First-principles data

With PBEsol on HSE06 geometries, we obtain for the Va_Zr–F_O pair in zircon-type ZrSiO4 (charge 0, spin 1/2, about C1 symmetry, nucleus: O with 1 Si at 1.63 Å and 2 Zr at 2.13 to 2.29 Å, 2.84 Å from the atom with the most spin) (remark: this charge is never the stable one) an isotropic ¹⁷O hyperfine constant A_iso of -2.73 MHz, an axial component of the ¹⁷O hyperfine tensor, (A∥ − A_iso)/2 of -5.30 MHz and an atomic spin population (Voronoi partitioning) of 0.032 electrons.
Calculations on V_O near the GeO2/Ge(111) interface (2.3 Å into the amorphous GeO2 from interface 1, at a site bonded to 2 Ge) with HSE06 (remark: one site in one model; one charge is only metastable; the carrier is trapped on other atoms nearby; this method missed its lab check) yield a 0/-2 CTL with respect to the VBM of Ge of 1.18 eV, an Ec − E(0/-2), Ge of -0.52 eV, a 0/-2 trap level above the valence band edge of amorphous GeO2 of 4.55 eV and an E_CBM(a-GeO2) − ε(0/-2) of 0.64 eV.